Q: What does LDA give for tetragonal Ni12ZnSb3 (P4/mmm, no. 123)?
A: The electronic DOS in a window of about ±0.4 eV centered on the Fermi energy is 0.797 states/eV per atom.

Q: What does PBEsol give for a Zn atom occupying a Sn lattice site (ZnSn) in orthorhombic Ba2Ga3Sn (Pmm2, no. 25) (1 out of 4)?
A: The electronic DOS in a window of about ±0.4 eV centered on the Fermi energy is 0.580 states/eV per atom.

Q: What does HSE12s give for a neutral Cu-site vacancy (VCu) (3-fold site) in covellite copper(II) sulphide (36-atom supercell)?
A: The electronic DOS in a window of about ±0.4 eV centered on the Fermi energy is 0.300 states/eV per atom.

Q: What does mBEEF give for a Ti atom occupying an Y lattice site (TiY) (site 2 of 2) in tetragonal YSi3 (I4/mmm, no. 139) (25% Ti doping)?
A: The electronic DOS in a window of about ±0.4 eV centered on the Fermi energy is 0.427 states/eV per atom.

Task: estimate the OFR2 result for hexagonal Ni2AgIn (P-6m2, no. 187).
Answer: electronic DOS in a window of about ±0.4 eV centered on the Fermi energy 0.974 states/eV per atom

Task: estimate the r²SCAN result for a neutral Ca-site vacancy (VCa) in tetragonal Ca2Pt4Ga3Al (P-4m2, no. 115) (30-atom supercell).
Answer: electronic DOS in a window of about ±0.4 eV centered on the Fermi energy 0.391 states/eV per atom

Q: What does PBEsol give for an In atom occupying a Ga lattice site (InGa) (4-fold site) in orthorhombic Sr2Zn4Ga3Ge (C222, no. 21) (1 out of 9)?
A: The electronic DOS in a window of about ±0.4 eV centered on the Fermi energy is 0.353 states/eV per atom.

Q: What does r2SCAN+SOC give for a Zn atom occupying a Cu lattice site (ZnCu) in monoclinic RbCuTe3 (C2/c, no. 15) (1 out of 6) (remark: doubtful)?
A: The electronic DOS in a window of about ±0.4 eV centered on the Fermi energy is 0.347 states/eV per atom.

Task: estimate the HSE12 result for a Sn atom occupying a Si lattice site (SnSi) in AlB2-type yttrium disilicide (1 out of 16).
Answer: electronic DOS in a window of about ±0.4 eV centered on the Fermi energy 0.415 states/eV per atom

Q: What does r2SCAN+rVV10 give for a neutral Sb-site vacancy (VSb) in tetragonal Ni9Zn2Sb (P4/mmm, no. 123) (48-atom supercell)?
A: The electronic DOS in a window of about ±0.4 eV centered on the Fermi energy is 0.812 states/eV per atom, the spin polarization near EF is -54.72 %, the total magnetization of the cell is 14.95 Bohr magnetons and the largest local magnetic moment (spin contribution) is 0.549 Bohr magnetons.

Q: What does r²SCAN give for a Cd atom occupying a Sc lattice site (CdSc) (next to 2 In, 2 Mg and 8 Sc) in tetragonal MgSc6In (P4/mmm, no. 123) (1 out of 24)?
A: The electronic DOS in a window of about ±0.4 eV centered on the Fermi energy is 1.332 states/eV per atom.

Q: What does HSE06 give for a neutral Sn vacancy (next to 3 Ge and 1 Sn) in Sn2Ge5C (Pm) (32-atom cell)?
A: The electronic DOS in a window of about ±0.4 eV centered on the Fermi energy is 0.163 states/eV per atom.

Q: What does r2SCAN+D3(BJ)-ATM give for a Nb atom occupying a vanadium lattice site (Nb_V) (site 1 of 9) in triclinic V9Te8 (P1, no. 1) (1 out of 18)?
A: The electronic DOS in a window of about ±0.4 eV centered on the Fermi energy is 0.603 states/eV per atom.

Task: estimate the r2SCAN+SOC result for Lu4Al3GaC4 (Cm).
Answer: electronic DOS in a window of about ±0.4 eV centered on the Fermi energy 0.115 states/eV per atom

Q: What does r²SCAN give for a vanadium atom occupying a Nb lattice site in orthorhombic Nb2NiSi2 (Immm, no. 71) (12.5% V doping)?
A: The electronic DOS in a window of about ±0.4 eV centered on the Fermi energy is 0.349 states/eV per atom.

Q: What does AM05 give for a Fe atom occupying a Pd lattice site (FePd) (next to 4 Pd, 3 Zn and 4 Zr) in trigonal Zr2Pd4ZnAl (P-3m1, no. 164) (1 out of 16)?
A: The electronic DOS in a window of about ±0.4 eV centered on the Fermi energy is 0.595 states/eV per atom.

Task: estimate the optB86b-vdW result for a neutral Ta-site vacancy (v_Ta) (next to 1 Au, 3 Ta and 12 V) in trigonal Ta3V8Au (P3m1, no. 156) (36-atom supercell).
Answer: electronic DOS in a window of about ±0.4 eV centered on the Fermi energy 1.122 states/eV per atom

Q: What does rVV10 give for monoclinic Sr4Ir2NiPtGa8 (Cm, no. 8)?
A: The electronic DOS in a window of about ±0.4 eV centered on the Fermi energy is 0.498 states/eV per atom.

Task: estimate the rVV10 result for neutral interstitial Pt (Pt_i) in monoclinic SnPt3Se8 (C2/m, no. 12) (24-atom supercell) (remark: doubtful: it relaxed to a cell whose proportions differ from the given one's by over 8%).
Answer: electronic DOS in a window of about ±0.4 eV centered on the Fermi energy 0.275 states/eV per atom

Q: What does r²SCAN give for Cu substituting for Au (next to 6 Al) in Sr2Au5Al5 (Pmmm) (1 in 10)?
A: The electronic DOS in a window of about ±0.4 eV centered on the Fermi energy is 0.352 states/eV per atom.

Q: What does r2SCAN+SOC give for Y10In3Te3 (P-62m)?
A: The electronic DOS in a window of about ±0.4 eV centered on the Fermi energy is 0.702 states/eV per atom.

Task: estimate the MVS result for the neutral H interstitial (H_i) in tetragonal Fe3Ir (P4/mmm, no. 123) (32-atom supercell).
Answer: electronic DOS in a window of about ±0.4 eV centered on the Fermi energy 0.382 states/eV per atom, spin polarization near EF -37.76 %, total magnetization of the cell 77.08 Bohr magnetons and largest local magnetic moment (spin contribution) 3.054 Bohr magnetons

Task: estimate the BEEF-vdW result for a neutral Ta-site vacancy (VTa) (next to 3 Mo, 4 Si and 8 Ta) in orthorhombic Ta3MoSi2 (Fmm2, no. 42) (36-atom supercell).
Answer: electronic DOS in a window of about ±0.4 eV centered on the Fermi energy 0.665 states/eV per atom

Task: estimate the HISS result for orthorhombic Ni2AgIn3 (Cmmm, no. 65).
Answer: electronic DOS in a window of about ±0.4 eV centered on the Fermi energy 0.290 states/eV per atom

Task: estimate the PBEsol result for LaPd5Ge2 (C2/m).
Answer: electronic DOS in a window of about ±0.4 eV centered on the Fermi energy 0.469 states/eV per atom

Q: What does PBEsol give for a Mg atom occupying a Zn lattice site (MgZn) in hexagonal Zr4ZnN3 (P6_3/mmc, no. 194) (1 out of 6)?
A: The electronic DOS in a window of about ±0.4 eV centered on the Fermi energy is 0.431 states/eV per atom.

Q: What does BEEF-vdW give for a neutral Ta-site vacancy (VTa) (site 2 of 3) in trigonal Ta5NbC6 (P-3m1, no. 164) (48-atom supercell)?
A: The electronic DOS in a window of about ±0.4 eV centered on the Fermi energy is 0.305 states/eV per atom.

Task: estimate the r2SCAN+rVV10 result for a neutral Se-site vacancy (VSe) (site 1 of 6) in monoclinic PdZrMoSe6 (Cm, no. 8) (27-atom supercell).
Answer: electronic DOS in a window of about ±0.4 eV centered on the Fermi energy 0.284 states/eV per atom

Q: What does HSEsol give for the neutral O interstitial (O_i) in tetragonal Mg4RhNi (I422, no. 97) (24-atom supercell)?
A: The electronic DOS in a window of about ±0.4 eV centered on the Fermi energy is 0.283 states/eV per atom.

Task: estimate the HISS result for an Al atom occupying a Zn lattice site (AlZn) in tetragonal RuZn4 (I4/m, no. 87) (1 out of 20).
Answer: electronic DOS in a window of about ±0.4 eV centered on the Fermi energy 0.195 states/eV per atom

Q: What does PBEsol give for infinite-layer barium cuprate?
A: The electronic DOS in a window of about ±0.4 eV centered on the Fermi energy is 0.325 states/eV per atom.

Q: What does HSE06 give for a Sn atom occupying a Pd lattice site (SnPd) in cubic PdAl2 (Fm-3m, no. 225) (1 out of 16) (remark: doubtful)?
A: The electronic DOS in a window of about ±0.4 eV centered on the Fermi energy is 0.289 states/eV per atom.